According to r2SCAN with spin-orbit coupling, ditellurium pentoxide (Te2O5) (No. 4) has a r2SCAN spin splitting at the valence band maximum of 5 meV, a CBM spin splitting (r2SCAN) of 7 meV, a linear spin-splitting coefficient at the conduction band minimum (r2SCAN) of 0.11 eV Å, a Rashba character of the spin texture around the conduction band minimum in r²SCAN of 20 % and a uniaxial spin fraction at the CB edge (r2SCAN) of 58 %.
At the r2SCAN with spin-orbit coupling level, InSb3S6 (No. 36) shows a r2SCAN spin splitting at the valence band maximum of 3 meV, a CBM spin splitting (r2SCAN) of 12 meV and a valley splitting at the valence band maximum (r2SCAN) of 3 meV.
According to r2SCAN with spin-orbit coupling, chalcopyrite magnesium germanium phosphide has a r2SCAN spin splitting at the valence band maximum of 0.000 meV, a VBM k-linear spin-splitting strength (r2SCAN+SOC) of 0.02 eV Å, a proportion of Rashba-type spin texture at the VB edge calculated with r²SCAN of 0.00 %, a CBM spin splitting (r2SCAN) of 0.000 meV and a linear spin-splitting coefficient at the conduction band minimum (r2SCAN) of 0.05 eV Å.
At the r2SCAN with spin-orbit coupling level, ordered Mg0.8Cd0.2Te (No. 156) shows a r2SCAN spin splitting at the valence band maximum of 0.000 meV, a VBM k-linear spin-splitting strength (r2SCAN+SOC) of 0.00 eV Å, a proportion of Rashba-type spin texture at the VB edge calculated with r²SCAN of 0.00 %, a CBM spin splitting (r2SCAN) of 0.000 meV and a linear spin-splitting coefficient at the conduction band minimum (r2SCAN) of 0.30 eV Å.
At the r2SCAN with spin-orbit coupling level, Sr4HfO6 (No. 167) shows a r2SCAN spin splitting at the valence band maximum of 0.000 meV, a VBM k-linear spin-splitting strength (r2SCAN+SOC) of 0.00 eV Å, a proportion of Rashba-type spin texture at the VB edge calculated with r²SCAN of 0.00 %, a CBM spin splitting (r2SCAN) of 0.000 meV and a linear spin-splitting coefficient at the conduction band minimum (r2SCAN) of 0.00 eV Å.
At the r2SCAN with spin-orbit coupling level, Bi14WO24 (No. 1) shows a r2SCAN spin splitting at the valence band maximum of 51 meV, a CBM spin splitting (r2SCAN) of 18 meV, a linear spin-splitting coefficient at the conduction band minimum (r2SCAN) of 0.20 eV Å, a Rashba character of the spin texture around the conduction band minimum in r²SCAN of 29 % and a uniaxial spin fraction at the CB edge (r2SCAN) of 71 %.
According to r2SCAN with spin-orbit coupling, CuAu-I-type GaSb0.5As0.5 has a r2SCAN spin splitting at the valence band maximum of 0.000 meV, a VBM k-linear spin-splitting strength (r2SCAN+SOC) of 0.08 eV Å, a proportion of Rashba-type spin texture at the VB edge calculated with r²SCAN of 0.00 %, a CBM spin splitting (r2SCAN) of 0.000 meV and a linear spin-splitting coefficient at the conduction band minimum (r2SCAN) of 0.07 eV Å.
At the r2SCAN with spin-orbit coupling level, 1T-zirconium diselenide shows a r2SCAN spin splitting at the valence band maximum of 0.000 meV, a VBM k-linear spin-splitting strength (r2SCAN+SOC) of 0.00 eV Å, a proportion of Rashba-type spin texture at the VB edge calculated with r²SCAN of 0.00 %, a CBM spin splitting (r2SCAN) of 0.000 meV and a linear spin-splitting coefficient at the conduction band minimum (r2SCAN) of 0.00 eV Å.